{"formula": "TaSb2PO10", "sg": "Amm2, No. 38", "xc": "DFT-PBE", "remark": "doubtful: it includes the strain energy of another functional's geometry", "E_form [eV atom⁻¹]": -1.48}
{"formula": "cadmium tin sulfide (CdSnS2)", "sg": "P4mm, No. 99", "case": "at p = 1 GPa", "xc": "rev-vdW-DF2", "lattice parameter along the a axis [Å]": 5.000, "c-axis lattice parameter [Å]": 3.744, "density [g/cm3]": 5.239, "mean distance to the closest neighbouring atom [Å]": 2.642, "shortest Cd–neighbor distance in the first coordination shell [Å]": 2.587, "distance from Cd to its farthest first-shell neighbor [Å]": 2.587}
{"formula": "SnGeSeTe", "case": "sheet, +1.6% uniaxial strain along a shortest lattice vector", "xc": "HSE06@PBE", "remark": "doubtful", "E_vac − E_CBM [eV]": 3.09}
{"formula": "Ge2COS", "sg": "Cc, No. 9", "case": "+1.5% (001) biaxial strain", "xc": "MS2", "CBM effective mass [m₀]": 0.35}
{"formula": "GeSi3", "sg": "R3m, No. 160", "case": "+2.4% (0001) biaxial strain", "xc": "DFT-PBEsol", "volume per atom [A^3/atom]": 21.6}
{"formula": "Cd4SbB3O10", "sg": "Cm, No. 8", "case": "-2% (010) biaxial strain", "xc": "DFT-PBE", "volume per atom [A^3/atom]": 12.4}
{"formula": "potassium zinc chromium oxide (K2Zn2Cr2O7)", "sg": "Pnn2, No. 34", "xc": "DFT-r2SCAN", "magnetic moment [μB per atom]": 0.31}
{"formula": "LaYAl2O6", "sg": "Imm2", "xc": "MACE-MPA-0 (machine-learned potential)", "volume per atom [A^3/atom]": 10.8}
{"formula": "tantalum vanadium oxide (TaVO5)", "sg": "Pmn2_1, No. 31", "case": "+1.6% biaxial strain in (010), no Poisson relaxation", "xc": "PBE0+D3(BJ)", "computed energy gap [eV]": 3.88}
{"formula": "CdHgSSe", "sg": "R3m", "xc": "DFT-HSE06", "computed energy gap [eV]": 0.78}
{"formula": "Hf2V2CN3", "sg": "C2/m, No. 12", "case": "+1% (100) biaxial strain", "xc": "DFT-r2SCAN", "distance from V to its farthest first-shell neighbor [Å]": 2.339, "strain perpendicular to the (100) plane [%]": -0.638}
{"formula": "Pd4Au3Ag2In3", "sg": "P-3m1", "case": "at 12 GPa", "xc": "WC", "density of states N(E) averaged over approximately E_F ± 0.4 eV [states/eV per atom]": 0.320}
{"formula": "scandium indium aluminum nitride (ScInAlN3)", "sg": "I4mm, No. 107", "xc": "DFT-PBEsol", "remark": "without LO-TO splitting", "highest Γ-point phonon frequency [cm-1]": 705}
{"formula": "hafnium tin oxide (HfSn3O8)", "sg": "Pmmm, No. 47", "xc": "DFT-PBE", "computed energy gap [eV]": 0.71}
{"formula": "Mg2SnGeO4", "sg": "Cm, No. 8", "case": "uniaxial strain ε = -1% along [100]", "xc": "rev-vdW-DF2", "hole effective mass (harmonic mean over directions) [m₀]": 0.667, "energy difference ΔE with respect to the unstrained lattice [meV atom⁻¹]": 0.665, "uniaxial stress (tension positive) [GPa]": -1.427}
{"formula": "RbSrLaWO6", "sg": "F-43m", "xc": "DFT-PBEsol", "volume per atom [A^3/atom]": 15.6}
{"formula": "AlBNP", "sg": "P3m1, No. 156", "case": "fixed AlBNAs cell", "xc": "DFT (LDA)", "density of states N(E) averaged over approximately E_F ± 0.2 eV [states/eV per atom]": 0.215}
{"formula": "calcium iridium oxide (Ca2Ir2O5)", "sg": "P4/mmm, No. 123", "xc": "MACE-MPA-0 (machine-learned potential)", "lowest optical phonon frequency at Γ (imaginary shown as negative) [cm-1]": -260.1}
{"formula": "SnGeSe2", "sg": "Pmn2_1, No. 31", "xc": "DFT-PBE", "hole effective mass (harmonic mean over directions) [m₀]": 0.221}
{"formula": "hafnium titanium oxide (HfTiO4)", "sg": "I-4m2, No. 119", "xc": "DFT-PBE", "computed energy gap [eV]": 2.22, "experimental value": "HfTiO4 (orthorhombic, Pbcn): optical gap = 3.42 eV (film, annealed, indirect allowed transition, XPS Hf:Ti 0.38:0.62, optical absorption)"}
{"formula": "TiRhCoAl", "sg": "P4mm", "xc": "DFT-PBE", "density of states N(E) averaged over approximately E_F ± 0.2 eV [states/eV per atom]": 0.656, "mean Fermi velocity ⟨v_F⟩ [10⁵ m/s]": 2.606, "ħω_p (directional average) [eV]": 3.233, "intraband plasma frequency ω_p (E ∥ ab) [eV]": 3.662, "⟨ρλ⟩ (orientational average) [10⁻¹⁶ Ω m²]": 14.73, "resistivity–mean free path product in the basal plane [10⁻¹⁶ Ω m²]": 11.33}
{"formula": "PdNi", "sg": "R-3m", "case": "-1.5% uniaxial strain along [11-20]", "xc": "SevenNet-l3i5 (machine-learned potential)", "volume per atom [A^3/atom]": 13.4}
{"formula": "zinc tin oxide (Zn3Sn5O8)", "sg": "P4mm, No. 99", "xc": "r2SCAN+D3(BJ)", "volume per atom [A^3/atom]": 16.6}
{"formula": "cadmium zinc telluride (CdZnTe2)", "sg": "R3m, No. 160", "xc": "WC", "computed energy gap [eV]": 0.85}